When Zr3GeO8 in Immm (+2% uniaxial strain along [010], other dimensions held) is calculated with PET-MAD-S 1.6 (machine-learned potential), the energy relative to the unstrained cell is 6.104 meV/atom and the uniaxial stress, positive in tension is 8.023 GPa.

We ran PBE+D3(BJ) on ordered MoS0.5SeTe0.5 in P3m1 (+1% biaxial strain in the (0001) plane) and found that its energy relative to the unstrained cell is 2.490 meV/atom and its mean in-plane stress, positive in tension is 2.085 GPa.

We ran rigid-ion Morse (force field) on ordered Sn0.75Si0.25O2 in Pmmm (+2% biaxial strain in the (010) plane, other dimensions held) and found that its energy relative to the unstrained cell is 14.54 meV/atom and its mean in-plane stress, positive in tension is 10.01 GPa.

When cubic strontium titanium oxide in Pm-3m (+1.6% uniaxial strain along [111]) is calculated with rigid-ion Morse (force field), the energy relative to the unstrained cell is 2.861 meV/atom and the uniaxial stress, positive in tension is 4.730 GPa.

When TaNb2N3 (tantalum niobium nitride) in Cm (+1.5% biaxial strain in the (001) plane) is calculated with DFT (PBE), the energy relative to the unstrained cell is 9.653 meV/atom and the mean in-plane stress, positive in tension is 9.437 GPa.

When ordered ZnSe0.5Te0.5 in P3m1 (+2% uniaxial strain along [0001]) is calculated with DFT (PBE), the energy relative to the unstrained cell is 2.573 meV/atom and the uniaxial stress, positive in tension is 1.675 GPa.

When Sr2TiCoO6 in P4/mmm (+3% uniaxial strain along [001]) is calculated with DFT (PBEsol) (remark: doubtful), the energy relative to the unstrained cell is 6.019 meV/atom.

We ran PET-OMat-S (machine-learned potential) on AuCrTe2 in P-3m1 (+2% biaxial strain in the (11-20) plane) and found that its energy relative to the unstrained cell is 4.088 meV/atom and its mean in-plane stress, positive in tension is 1.368 GPa.

When kesterite copper zinc tin selenide (-0.75% biaxial strain in the (001) plane) is calculated with DFT (PBEsol), the energy relative to the unstrained cell is 0.627 meV/atom.

We ran MACE-MPA-0 (machine-learned potential) on CoV2RuO6 in R3 (+2% biaxial strain in the (0001) plane) and found that its energy relative to the unstrained cell is 4.927 meV/atom and its mean in-plane stress, positive in tension is 3.588 GPa.

We ran DFT (PBE) on SnSiO4 in P21 (+1% biaxial strain in the (001) plane) and found that its energy relative to the unstrained cell is 0.434 meV/atom and its mean in-plane stress, positive in tension is 0.313 GPa.

We ran PBE+D3(BJ) on AlB2N2P in Cm (-1% uniaxial strain along [001]) and found that its energy relative to the unstrained cell is 0.181 meV/atom and its uniaxial stress, positive in tension is -0.302 GPa.

We ran DFT (PBE) on rutile TiO2 in P42/mnm (+2% uniaxial strain along [100], other dimensions held) and found that its energy relative to the unstrained cell is 3.254 meV/atom and its uniaxial stress, positive in tension is 4.950 GPa.

When ordered Mg0.5Hg0.5S in R3m (+3% biaxial strain in the (0001) plane) is calculated with DFT (r2SCAN), the energy relative to the unstrained cell is 13.53 meV/atom and the mean in-plane stress, positive in tension is 2.964 GPa.

When Bi6Te5Se in P3m1 (-3% biaxial strain in the (0001) plane, other dimensions held) is calculated with PET-OMAD-S+D3(BJ) (machine-learned potential), the energy relative to the unstrained cell is 18.05 meV/atom and the mean in-plane stress, positive in tension is -3.360 GPa.

When ordered Mg0.5Zn0.5SnO3 in R3 (+2.4% biaxial strain in the (0001) plane) is calculated with PBE+D3(BJ), the energy relative to the unstrained cell is 13.28 meV/atom and the mean in-plane stress, positive in tension is 7.404 GPa.